rev-vdW-DF2 gives SiI2CH2CHCH2 adsorbed on Si-terminated NiSi2(111) a net adsorbate charge (Bader partitioning of the electron density) of -1.23 e, a work function change upon adsorption at one adsorbate per 1.15 nm² of -0.08 eV and a highest harmonic vibrational frequency of the adsorbate of 2964 cm^-1. HISS gives V_N near the Al0.25Ga0.75N/GaN(0001) interface, with the Al0.25Ga0.75N pseudomorphic (3.5 Å into the Al0.25Ga0.75N from interface 1, the Ga face, (0001), of GaN against Al0.25Ga0.75N, at a site bonded to 1 Al + 3 Ga) (remark: one site in one model; the same calculation in HSE06 missed its lab check) a thermodynamic charge-state transition energy (+3/+1) from the valence band top of GaN of 1.05 eV, a thermodynamic charge-state transition energy (+1/0) from the valence band top of GaN of 3.75 eV and a thermodynamic charge-state transition energy (0/-1) from the valence band top of GaN of 3.91 eV. LAK with a full core hole on r2SCAN geometries gives an O atom (neighbours Ga at 1.93 Å (which has 4 O), Zn at 1.94 Å (3 O), Zn at 2.00 Å (4 O), Zn at 2.16 Å (4 O); 2.61 Å from the defect) at an O vacancy (charge +2; the missing O was bonded to 2 In and 2 Zn; nearest metals Zn at 2.3 Å, In at 2.5 Å, Zn at 2.6 Å, In at 3.1 Å and In at 3.3 Å) in amorphous In-Ga-Zn-O (In:Ga:Zn = 4:2:3) (remark: such values missed their lab check; a learned potential made the glass) an O K-edge XAS onset shift vs. the same atom in the defect-free structure of -0.29 eV and an O K-edge absorption centroid shift relative to the same atom without the defect of -0.16 eV. HSE06 on r2SCAN geometries gives a Ga atom (neighbours O at 1.85, 1.85, 1.86 and 1.92 Å; nearest metal Zn at 3.03 Å; 2.94 Å from the defect) at interstitial H (charge 0; as H on metal; nearest metals Zn at 1.7 Å, Zn at 2.8 Å, Ga at 2.9 Å, In at 3.2 Å and In at 3.3 Å) in amorphous In-Ga-Zn-O (In:Ga:Zn = 2:1:2) (remark: a learned potential made the glass; the structure isn't a minimum in HSE06; this method's Ga and In couplings were 30 to 70% too small in two measured radicals; the isotropic part lacks core polarization; this form is never the stable one in HSE06) a Ga-69 isotropic HFCC of -17.0 MHz, a principal value of A(⁶⁹Ga) with the smallest magnitude of -16.3 MHz, a ⁶⁹Ga hyperfine tensor eigenvalue of second-largest magnitude of -17.1 MHz and a gallium-69 principal hyperfine parameter A of largest magnitude of -17.5 MHz.